{"formula": "polar o-phase (Pca21) ZrO₂ (001) film with 6 layers of metal ions and vacuum on both sides", "case": "polar axis c, with 2 × (OH⁻ added on the positive face and H⁺ added on the negative face) per 27 Å² cell, faces named by its polarization as cut", "xc": "r2SCAN on r2SCAN+rVV10 geometries", "remark": "not checked against measurements; the film left that phase as it relaxed, and what it became depends on the search; rough, as the bare film leaves this phase", "reaction energy relative to the bare film per pair of charges added to the surfaces, with uptake of H₂O (negative if favorable) [eV]": -1.940}
{"formula": "Ir (iridium)", "sg": "Fm3̄m, #225", "case": "Os impurity", "xc": "RPBE on r2SCAN geometries", "remark": "the same calculation in r2SCAN missed its lab check on differences between solutes", "Q_vac (equilibrium, from the most stable site) [eV]": 4.48}
{"formula": "decomposition of SiH₃Cl* to SiH₃* + Cl* over Ni/Si-terminated NiSi(111) in the presence of coadsorbed CO (8.6 nm⁻²)", "case": "lateral cell area: 1.16 nm²", "xc": "rev-vdW-DF2", "remark": "not checked against measurements; the surface itself rearranges; the layer rearranges into a higher form than its reference, and a lower one may exist", "reaction energy at infinite separation of the adsorbed species [eV]": -0.41}
{"formula": "N vacancy near the interface of pseudomorphic Al₀.₂₅Ga₀.₇₅N on GaN(0001)", "case": "0.9 Å into the GaN from interface 2, the N face, (000-1), of GaN against Al0.25Ga0.75N, total charge +1, reaction: the N vacancy + H2 → 2 H on its cations", "xc": "DFT (r2SCAN)", "remark": "one path at one site in one model; the H2 is bound to the site; not checked against measurements", "activation energy of the forward reaction [eV]": 0.15, "backward barrier [eV]": 1.85, "reaction energy ΔEr (EFS − EIS) [eV]": -1.70}
{"formula": "F-terminated m-HfO₂(1̄11) (18.3 F nm⁻²)", "case": "surface Hf atom (bonded to 3 O and 4 F, and to I of the adsorbate; 2.3 Å below the adsorbate-free surface's top heavy atom) beside intact adsorbed HfI4, coverage = 0.76/nm2", "xc": "r2SCAN on r2SCAN+rVV10 geometries", "remark": "the surface is metastable, as it has a lower form; at best metastable, as a reacted form is lower; a bond of the surface opens", "Bader atomic charge q(Hf) in the electronic ground state [e]": 2.64}
{"formula": "amorphous SiO₂ surface with 4.1 OH groups per nm²", "case": "band of the rock of CH3 bonded to C (mixed with the C-C stretch of CH3 bonded to C; one mode per cell) at the reacting site before the step (O)2Hf(NEtMe)2* + H2O → (O)2Hf(NEtMe)(OH)* + HNEtMe (earlier: Hf(NEtMe)4 binds at O-H and loses NEtMe as HNEtMe, then the grafted group loses NEtMe as HNEtMe to another O-H), A_cell = 1.5 nm²", "xc": "r2SCAN+rVV10", "remark": "one small patch, and a learned potential made the glass", "contribution of the assigned motion to the band [%]": 28}
{"formula": "three-step thermal Ni ALD (Ni(acac)2 → NH₃ → H₂) on Ni(111)", "case": "doses: 10 Pa for 2 s then 100 Pa for 10 s then 100 Pa for 10 s, with 5 s purges, acac: acetylacetonate", "xc": "a mean-field microkinetic model on rev-vdW-DF2 (worse than guessing on published processes)", "remark": "this model missed its lab check; may miss an oxide, with no Hubbard U; the model has no sink for the precursor's carbon, so any that stays limits growth; the precursor may go on decomposing, so the real window may end far lower; the film may be impure", "onset temperature of the ALD window in a scan from 50 to 400 °C [°C]": 225}
{"formula": "reaction Ru(C2H5)Cp(CO)2* → RuCp(CO)2* + C2H5* on Ru(0001) precovered with 10.1 O per nm²", "case": "lateral cell area: 1.59 nm²", "xc": "harmonic transition-state theory on RPBE//rev-vdW-DF2", "remark": "any barrier to entering the layer is left out; may be too fast, as any rise to the separated fragments isn't counted", "log10 γ (reaction probability per gas-phase collision with the surface, no blocking by the layer, 300 °C)": -21.4}
{"formula": "amorphous phase of In-Ga-Zn-O with 3:1:1 cation stoichiometry", "case": "O atom (bonded to 2 In and 1 Ga; 3.65 Å from the defect) at an O vacancy (charge 0; the missing O was bonded to 2 In and 1 Ga; nearest metals In at 1.6 Å, Ga at 1.7 Å, In at 2.2 Å, In at 3.1 Å and Zn at 3.5 Å)", "xc": "DFT (r2SCAN)", "remark": "not checked against measurements; a learned potential made the glass; with the core hole its sign may differ", "O 1s BE shift (initial state only) vs. mean O BE of the defect-free film [eV]": 0.22, "initial-state contribution to the O 1s binding energy shift, referenced to the same atom with no defect present [eV]": 0.01}
{"formula": "cubic gallium(III) arsenide", "case": "Co_Ga center, defect charge -1, electron spin 3/2, local symmetry close to Td", "xc": "hybrid DFT (HSE06)", "spin population summed over all As atoms [electrons]": 0.27, "spin population summed over all Co atoms [electrons]": 2.58, "spin population summed over all Ga atoms [electrons]": 0.15}
{"formula": "wurtzite aluminum nitride", "sg": "P6₃mc, #186", "case": "Tc_Al center, μ_tot(q = 0) = 0 μB, μ_tot(q = -1) = 1 μB, q = -1 in a metastable atomic configuration", "xc": "DFT (r2SCAN)", "remark": "such values missed their lab check", "Franck–Condon relaxation energy in charge state 0 after a vertical transition from charge state -1 [eV]": 0.75, "Huang–Rhys factor S for relaxation in charge state 0 from the geometry of charge state -1": 11, "effective phonon frequency ħΩ for charge state 0 in the 0/-1 configuration coordinate diagram [meV]": 62, "Franck–Condon relaxation energy in charge state -1 after a vertical transition from charge state 0 [eV]": 0.71, "Huang–Rhys factor S for relaxation in charge state -1 from the geometry of charge state 0": 11, "effective phonon frequency ħΩ for charge state -1 in the 0/-1 configuration coordinate diagram [meV]": 58}
{"formula": "amorphous phase of In-Ga-Zn-O with 2:3:1 cation stoichiometry", "case": "O atom (bonded to 1 In and 2 Ga; 3.05 Å from the defect) at an O vacancy (charge 0; the missing O was bonded to 1 In and 2 Ga; nearest metals Ga at 1.6 Å, Ga at 1.6 Å, In at 2.3 Å, Ga at 3.5 Å and Ga at 3.8 Å)", "xc": "LAK on r2SCAN geometries", "remark": "such values missed their lab check; a learned potential made the glass", "¹⁷O quadrupole coupling constant (C_Q) [MHz]": 5.48}
{"formula": "Si(110), with one F on each top Si atom", "case": "etch step (*Si)(*SiF)2SiF + H2O(g) → (*Si)(*SiF)2Si(OH) + HF(g) (H2O replacing F), 1.25 nm² cell", "xc": "r2SCAN+rVV10", "length of the newly formed Si–O bond in the product [angstrom]": 1.64}
{"formula": "initially unpassivated silver (111) surface with oxygen adsorbed to an areal density of 20.8 atoms/nm²", "case": "reaction H2O(g) → O(surface) + H2(g), A = 0.86 nm² per surface cell", "xc": "rev-vdW-DF2//r2SCAN+rVV10", "remark": "r2SCAN+rVV10 missed its lab check; a rebuilt layer, which a real surface needn't reach; the slab may be too thin", "coverage-averaged reaction energy, 0 → this coverage [eV]": 2.05}
{"formula": "zinc blende Si₀.₅Ge₀.₅", "case": "Mn_Si center, an ordered alloy, charge -2, spin 5/2, about Td symmetry, nucleus: Si with 4 Ge at 2.37 to 2.41 Å, 3.94 Å from the atom with the most spin, mean of 12 alike", "xc": "hybrid DFT (HSE06)", "remark": "the isotropic part lacks core polarization", "isotropic ²⁹Si hyperfine parameter A_iso [MHz]": -4.56, "²⁹Si anisotropic HFCC A_aniso (A∥ = A_iso + 2A_aniso) [MHz]": -0.37}
{"formula": "GaN (gallium(III) nitride)", "sg": "F4̄3m, #216", "case": "tensile loading in the [110] direction, uniaxial stress state", "xc": "DFT (r2SCAN)", "effective elastic modulus of the slowest sound wave at tensile strain ε = 22.5% [GPa]": 9.1}
{"formula": "Si(OSiH₃)(SiH₃)₂-H + H₂O₂ + NH₃ reaction in water oxidizing the Si-H bond (cluster model of silicon's native oxide)", "case": "microsolvated by 3 additional waters, 1 M etchant with its components preassociated, oxidation via a stepwise route", "xc": "ωB97M-V/SMD//B3LYP-D4", "remark": "this method missed its lab check; the change with temperature is unreliable; probably too high, as this functional overestimates saddles with a long O-O bond", "activation free energy at 80 °C (largest rise from the reactants or any earlier minimum) [kJ mol⁻¹]": 93.5, "log10 of the reaction rate per bond in 1/s from the Eyring equation at 80 °C with the preassociated etchant complex at 1 M": -1.0}
{"formula": "adsorbate-free rutile-type TiO₂(110)", "case": "ordered monolayer of the carboxylic acid C9H18O2 (R-COOH → RCOO* + H*, R = octyl, H* on a surface anion), 3.49 molecules/nm², 2 per cell", "xc": "r2SCAN+rVV10 on rev-vdW-DF2 geometries", "remark": "not checked against measurements; sensitive to the slab's thickness", "monolayer formation energy per molecule from the uncoated substrate and the vapor (negative values favorable) [eV]": -2.36}
{"formula": "cubic diamond (carbon)", "case": "S_C–Hᵢ pair, μ_tot(q = 0) = 1 μB, μ_tot(q = -1) = 0 μB", "xc": "DFT (r2SCAN)", "remark": "one charge would lose its carrier to a band", "ΔQ in the one-dimensional configuration coordinate diagram (0/-1) [amu^½ Å]": 0.64, "peak atomic displacement for the 0/-1 charge-state pair [angstrom]": 0.09}
{"formula": "Al(CH₂CHCH₂)(CH₃)₂ on Al-terminated Ni₂Al₃(101̄1)", "xc": "detailed balance with unit sticking on rev-vdW-DF2", "remark": "this method missed its lab check on binding energies", "log₁₀ of the desorption rate coefficient in s⁻¹ at 200 °C": -4.7, "log₁₀ of the desorption rate coefficient in s⁻¹ at 300 °C": -0.6, "log₁₀ of the desorption rate coefficient in s⁻¹ at 400 °C": 2.3}
{"formula": "InGaZnO₄ in the amorphous state", "case": "reaction In-O + H2 → In-H + H-O of one molecule with one In-O bond, for one 2.09 Å bond chosen for a low-energy transition state, attacked In bonded to 5 O, leaving O bonded to 1 Zn and 2 In at 93° and 132° to that bond", "xc": "r2SCAN on r2SCAN+rVV10 geometries", "remark": "the same calculation in r2SCAN+rVV10 missed its lab check on reaction energies; a learned potential made the glass; other bonds change too; the search is unsure in glasses with a metal; reducing the cations instead may be far more favourable; includes a lasting rearrangement of the glass", "energy of the product minus that of the free molecule plus the empty glass [eV]": 0.24}
{"formula": "bare β-Si3N4(0001)", "case": "C atom (in CHO; bonded to H and O, and to N of the surface) of reacted HCOOH (split into OH (on Si) and CHO (on N and Si)), coverage 0.67 per nm²", "xc": "r2SCAN ΔSCF on r2SCAN+rVV10 geometries", "remark": "not checked against measurements; the surface is metastable, as it has a lower form; other products may be lower", "initial-state C 1s core-level shift vs. C bonded to H and 2 O in gas-phase HCOOH [eV]": 1.38}
{"formula": "amorphous Ga2O3", "case": "O atom (neighbours Ga at 1.84 Å (which has 4 O), Ga at 1.99 Å (4 O), Ga at 2.03 Å (5 O)), defect-free, quenched sample 5, 1 eV broadening, energy scale calibrated to ZnO's measured peak", "xc": "r2SCAN with a full core hole", "remark": "not checked against measurements; a learned potential made the glass", "peak absorption cross section at the oxygen K edge (1st peak out of 2) [Mb]": 1.11, "σ_peak (O K-edge, 2nd of 2 peaks) [Mb]": 1.10}
{"formula": "interstitial Cu at the Σ13 (510)[001] symmetric tilt grain boundary in rock-salt TiN", "case": "area per solute atom of 0.91 nm²", "xc": "DFT (r2SCAN)", "remark": "not checked against measurements", "minimum segregation energy over all sites, referenced to an interstitial site in bulk TiN (negative = attractive) [eV]": -7.33}
{"formula": "TaC (tantalum monocarbide)", "sg": "Fm3̄m, #225", "case": "Re_Ta center, element-rich limits at μi = μi(pure element) or where a vacancy formation energy reaches zero, other compounds neglected", "xc": "optB86b-vdW on r2SCAN geometries", "remark": "not checked against measurements", "defect formation energy of dissolved Re, Ta-rich chemical potentials, bulk Re reference [eV]": 2.07, "defect formation energy of dissolved Re, C-rich chemical potentials, bulk Re reference [eV]": 1.47}
{"formula": "θ-aluminum oxide", "sg": "C2/m, #12", "case": "F_O–N_O pair, charge +1, spin 1/2, on the O site with 3 Al at a mean 1.83 Å and the O site with 3 Al at a mean 1.79 Å, about C1 symmetry, nucleus: Al with 4 O at 1.86 to 1.99 Å and 1 N at 1.88 Å, 1.88 Å from the atom with the most spin", "xc": "PBEsol on HSE06 geometries", "local spin population from Voronoi analysis [electrons]": 0.001}
{"formula": "an O vacancy near the interface of HfO2/SiO2 on Si(001) (model 2)", "case": "1.0 Å into the amorphous SiO2 from interface 3, the second interface of SiO2 with HfO2, at a site bonded to 2 Si, Fermi level at the VBM of Si, against O2 molecules", "xc": "HISS", "remark": "one site in one model; not converged with the cell's size; not checked against measurements", "defect formation energy in charge state +2 [eV]": 6.11}
{"formula": "amorphous In-Zn-O with In:Zn = 1:5", "case": "H atom (neighbours Zn at 1.71 Å (which has 3 O), Zn at 1.73 Å (3 O), Zn at 2.23 Å (3 O); nearest O at 2.60 and 2.81 Å) at an O vacancy holding one H (charge +1; as H on metal; the missing O was bonded to 4 Zn; nearest metals Zn at 1.9 Å, Zn at 2.0 Å, Zn at 2.1 Å, Zn at 2.1 Å and Zn at 3.5 Å)", "xc": "HSE06 on r2SCAN geometries", "remark": "such values missed their lab check, which had only other elements; a learned potential made the glass", "²H NMR quadrupolar coupling parameter C_Q [MHz]": 0.049, "quadrupolar asymmetry parameter ηQ": 0.48}
{"formula": "surface reaction Al(N(CH₃)₂)2(ads) + NiCl₂(ads) → Al(N(CH₃)₂)2Cl(ads) + NiCl(ads) on Al-terminated NiAl(100)", "xc": "RPBE//rev-vdW-DF2", "remark": "the saddle is only one stage's, and another may be higher; DFT didn't follow the whole path", "Ea relative to separately adsorbed reactants [eV]": 0.60}
{"formula": "clean (111) surface of Al", "case": "reaction B2H6 → H* + B2H5* (dissociative adsorption), lateral cell area of 1.10 nm²", "xc": "transition-state theory on r2SCAN+rVV10", "remark": "this method missed its lab check on barriers", "log10 of the reaction rate per free site in s⁻¹ from the gas at 1 Torr and 100 °C": -7.9, "log10 of the reaction rate per free site in s⁻¹ from the gas at 1 Torr and 200 °C": -5.7, "log10 of the reaction rate per free site in s⁻¹ from the gas at 1 Torr and 300 °C": -4.2, "log10 of the reaction rate per free site in s⁻¹ from the gas at 1 Torr and 400 °C": -3.1, "log10 of the surface reaction rate constant in s⁻¹, starting from the adsorbed state, at 100 °C": -0.8, "log10 of the surface reaction rate constant in s⁻¹, starting from the adsorbed state, at 200 °C": 1.9}
{"formula": "the gas-phase dissociative electron attachment e⁻ + Se(CF3)2 → Se(CF3) + CF3⁻", "xc": "CCSD(T)//ωB97X-D3(BJ)", "remark": "not checked against measurements", "thermochemical reaction threshold ΔE(0 K) [eV]": 0.93}
{"formula": "La/V co-doped tetragonal HfO₂ (P42/nmc) with 6.25% La and 6.25% V on the cation sites", "case": "fully relaxed, single Hf₂₈La₂V₂O₆₄ SQS", "xc": "DFT (r2SCAN)", "remark": "not checked against measurements; the tetragonal cell is distorted, and is tetragonal only on average; the cell is held, and may deform if free", "ε∞ (mean)": 4.81}